Calculated properties

At the r²SCAN level, SrFeN2 (010) [P21/c] (15.3-Å-thick slab) shows a density of states N(E) averaged over approximately EF ± 0.2 eV of 0.440 states/eV per atom.
According to DFT-LDA, Al3As2Sb [P63mc] has a direction-averaged hole mass mh (harmonic mean) of 0.242 mₑ.
According to r²SCAN, an Ag(Ge) center in stannite Cu2ZnGeS4 (1 of 4 replaced) has a calculated largest Eg near the Fermi energy of 0.524 eV and a calculated highest occupied to lowest unoccupied eigenvalue gap of 0.000 eV. Measurements on undoped Cu2ZnGeS4 (stannite, I-42m) find a band gap of 2.25 eV (300 K, direct).
At the PBEsol+DMFT level, ordered FeGa0.25Al0.75 [Pmmm] shows a largest persistent d-electron local moment in the paramagnet of 0.742 Bohr magnetons, a largest instantaneous d-shell magnetic moment of 1.801 Bohr magnetons and an effective mass enhancement of 1.792.
At the HSE level, Sr2ScBiO6 (010) [P21/c] (11.6-Å-thick slab) shows an E_surf of 1.19 J m-2.
According to GGA-PBEsol, AlBP2 (100) [Pmn21] (8.6-Å-thick slab) has an E_surf of 0.69 J m-2.
According to HSE, a B(Ge) center in Zn2GeO4 [I41/amd] (1 of 4 replaced) (remark: doubtful: a hybrid seldom loses a moment, so this one has probably kept a false state from its start) has a calculated largest Eg near the Fermi energy of 3.173 eV, a calculated highest occupied to lowest unoccupied eigenvalue gap of 0.000 eV, a net spin magnetic moment per cell of 0.000 Bohr magnetons and a largest local spin magnetic moment μ_spin of 0.000 Bohr magnetons. Experiment gives undoped Zn2GeO4 (R-3) a band gap of 4.9 eV (300 K).
At the HSE level, CaCu4Zn4 (101) [I4/m] (3.8-Å-thick slab) (remark: doubtful: it includes the strain energy of another functional's geometry) shows an E_surf of 0.97 J m-2.
At the r2SCAN+D3(BJ)-ATM level, Te substituting for As (site 4 of 4) in In7GaAs4Sb4 [Pm] (1 in 8) (remark: doubtful) shows a substitutional energy of 0.17 eV.
At the r²SCAN level, In substituting for Ru (site 1 of 2) in Ba4Ru3O10 [Cmce] (1 in 6) shows a unit cell dimension a of 5.837 Å, a b lattice parameter of 13.24 Å, a unit cell dimension c of 13.38 Å, a mean dopant–neighbour distance over the 6 closest atoms of 2.160 Å and a volume change per atom of 2.860 %.
At the HSE level, a Zr(Sc) center (site 2 of 2) in Sc6GeSe2S3 [C2/m] (1 of 18 replaced) shows a density of states N(E) averaged over approximately EF ± 0.4 eV of 0.345 states/eV per atom.
At the GGA-PBEsol level, a S(N) center (site 2 of 2) in In4N2PAs [R3m] (1 of 8 replaced) shows a density of states N(E) averaged over approximately EF ± 0.4 eV of 0.126 states/eV per atom.